DFT results

formula	symmetry	method	CBM effective mass [m0]
Cd3HgMg2S3Te3	P31m	DFT-r2SCAN	0.16